Computed values

compound & system & functional & remark & result \\
\hline
In-Ga-O in the amorphous phase (In:Ga at. ratio 1:2) & O atom (bonded to 3 In and 1 Ga; 3.81 Å from the defect) at an O vacancy holding one H (charge +1; as H on metal; the missing O was bonded to 1 In and 2 Ga; nearest metals Ga at 1.7 Å, In at 2.0 Å, Ga at 2.6 Å, Ga at 3.3 Å and In at 3.4 Å) & DFT-r2SCAN & such values missed their lab check; a learned potential made the glass & nuclear quadrupole coupling constant C_Q of ¹⁷O 2.05 MHz; η (EFG) 0.50 \\
In-Zn-O in the amorphous phase (In:Zn at. ratio 2:1) & O atom (bonded to 4 In; 2.66 Å from the defect) at an O vacancy holding two H (charge +2; as one H on metal and a hydroxyl; the missing O was bonded to 4 In; nearest metals In at 1.9 Å, In at 2.0 Å, In at 2.4 Å, In at 2.6 Å and In at 3.3 Å) & LAK on r²SCAN geometries & such values missed their lab check; a learned potential made the glass; includes a lasting rearrangement of the glass & nuclear quadrupole coupling constant C_Q of ¹⁷O -2.06 MHz \\
Ga-Zn-O in the amorphous phase (Ga:Zn at. ratio 2:1) & O atom (bonded to 2 Ga and 1 Zn; 3.20 Å from the defect) at interstitial H (charge +1; as a hydroxyl; nearest metals Ga at 2.3 Å, Ga at 2.4 Å, Ga at 2.6 Å, Zn at 2.6 Å and Zn at 3.0 Å) & DFT-r2SCAN & such values missed their lab check; a learned potential made the glass & nuclear quadrupole coupling constant C_Q of ¹⁷O 5.16 MHz; η (EFG) 0.54 \\
amorphous In-Zn oxide (In:Zn = 1:2) & O atom (bonded to 2 In and 1 Zn; to 2 In and 2 Zn without the defect; 3.09 Å from the defect) at an O vacancy holding one H (charge -1; as H on metal; the missing O was bonded to 2 In and 2 Zn; nearest metals Zn at 1.9 Å, In at 2.1 Å, Zn at 2.4 Å, In at 2.5 Å and Zn at 2.9 Å) & DFT-r2SCAN & such values missed their lab check; a learned potential made the glass; it may ionize in a larger cell; metals trap two of the electrons, and in HSE06 such forms are almost never as stable as charge +1; includes a lasting rearrangement of the glass; the sign means little, as η is near 1 & nuclear quadrupole coupling constant C_Q of ¹⁷O -2.90 MHz; η (EFG) 0.94 \\